DFT results

DFT (r2SCAN) gives LaCo2GeN [Cmcm, #63] a shortest Co–N bond length of 1.83 Å, a shortest Co–Ge bond length of 2.45 Å and a shortest La–N bond length of 2.65 Å. DFT (r2SCAN) predicts that SrAu2In [R-3m, #166] has a shortest Au–In bond length of 2.83 Å and a shortest Sr–Au bond length of 3.26 Å. DFT (r2SCAN) gives filled skutterudite PrFe4P12 a shortest Fe–P bond length of 2.25 Å and a shortest Pr–P bond length of 3.00 Å. r²SCAN+rVV10 predicts that C11H12O2 [P-1, #2] has a shortest H–O bond length of 1.01 Å, a shortest C–H bond length of 1.08 Å, a shortest C–O bond length of 1.24 Å and a dNN(C–C) of 1.38 Å. r²SCAN+rVV10 gives Rb2Ac2HfSe6 [C2/m, #12] a shortest Hf–Se bond length of 2.70 Å, a shortest Ac–Se bond length of 3.08 Å and a shortest Rb–Se bond length of 3.41 Å. r²SCAN+rVV10 predicts that Rb6Au2Br3Cl [C2/m, #12] has a shortest Rb–Cl bond length of 3.33 Å, a shortest Rb–Br bond length of 3.38 Å and a shortest Rb–Au bond length of 3.41 Å. DFT (r2SCAN) gives TaGeAs [P4/nmm, #129] a dNN(Ge–Ge) of 2.54 Å and a shortest Ta–As bond length of 2.73 Å. r²SCAN+U predicts that PbCr3(BO3)4 [R32, #155] has a shortest B–O bond length of 1.37 Å, a shortest Cr–O bond length of 1.93 Å and a shortest Pb–O bond length of 2.43 Å. DFT (r2SCAN) predicts that CaPt2Au4 [I4/mmm] has a dNN(Pt–Pt) of 2.73 Å, a dNN(Au–Au) of 2.79 Å and a shortest Ca–Au bond length of 2.90 Å. DFT (r2SCAN) gives YZr5Ru6 [Cmmm] a shortest Zr–Ru bond length of 2.79 Å and a shortest Y–Ru bond length of 2.87 Å. r²SCAN+rVV10 predicts that Pb5SnS6 [C2/m, #12] has a shortest Sn–S bond length of 2.91 Å and a shortest Pb–S bond length of 2.95 Å. r²SCAN+U+rVV10 gives NaTlCoCl4 [P21/m] a shortest Co–Cl bond length of 2.26 Å, a shortest Na–Cl bond length of 2.76 Å and a shortest Tl–Cl bond length of 3.06 Å. DFT (r2SCAN) gives ScMg2Ru [Immm, #71] a shortest Mg–Ru bond length of 2.73 Å and a shortest Sc–Ru bond length of 2.80 Å. DFT (r2SCAN) gives La5ZnSn2 [I4/mcm, #140] a dNN(La–La) of 3.19 Å, a shortest La–Sn bond length of 3.23 Å and a shortest La–Zn bond length of 3.30 Å. DFT (r2SCAN) predicts that Sr2PdCu6Si [R-3m] has a shortest Cu–Si bond length of 2.27 Å, a shortest Pd–Cu bond length of 2.53 Å and a shortest Sr–Cu bond length of 3.16 Å. r²SCAN+rVV10 predicts that Tl2LaNpS4 [P2/m, #10] has a shortest Np–S bond length of 2.82 Å, a shortest La–S bond length of 2.88 Å and a shortest Tl–S bond length of 3.22 Å. DFT (r2SCAN) gives HfNbB3 [Cmcm] a dNN(B–B) of 1.82 Å, a shortest Nb–B bond length of 2.42 Å and a shortest Hf–B bond length of 2.49 Å. DFT (r2SCAN) gives V6Mo5Pd [Immm] a shortest V–Mo bond length of 2.60 Å and a shortest V–Pd bond length of 2.68 Å. DFT (r2SCAN) gives Ca3IrCu [Pmmn] a shortest Ir–Cu bond length of 2.44 Å and a shortest Ca–Ir bond length of 2.92 Å. DFT (r2SCAN) predicts that RhPt3Zn [Cmcm, #63] has a shortest Pt–Zn bond length of 2.68 Å and a shortest Rh–Pt bond length of 2.70 Å. r²SCAN+rVV10 gives TlAuPSe2S [C2/m, #12] a shortest P–S bond length of 1.99 Å, a shortest P–Se bond length of 2.22 Å, a shortest Au–Se bond length of 2.42 Å and a shortest Tl–S bond length of 3.13 Å. DFT (r2SCAN) gives BaGa4AmO8 [Imm2] a shortest Ga–O bond length of 1.85 Å, a shortest Am–O bond length of 2.51 Å and a shortest Ba–O bond length of 2.78 Å. DFT (r2SCAN) gives CsCeReN4 [P21/m, #11] a shortest Re–N bond length of 1.77 Å, a shortest Ce–N bond length of 2.33 Å and a shortest Cs–N bond length of 3.06 Å. r²SCAN+rVV10 gives BiHfTe [R-3m, #166] a shortest Hf–Te bond length of 2.83 Å and a shortest Bi–Hf bond length of 3.07 Å.